First-principles data

- P on Si's site with added H near the interface of HfO2 on Si(001), 0.4 Å into the Si from interface 1, the upper (001) face of Si against HfO2: DFT (r2SCAN) (remark: one site in one model; one charge is only metastable; the passivant doesn't stay bonded at the defect; includes a wider rearrangement of the stack; the same calculation in HSE06 missed its lab check) +2/+1 trap level above the silicon valence band edge 0.86 eV, +1/0 trap level above the silicon valence band edge -0.79 eV, 0/-1 trap level above the silicon valence band edge 1.95 eV, -1/-2 trap level above the silicon valence band edge -1.25 eV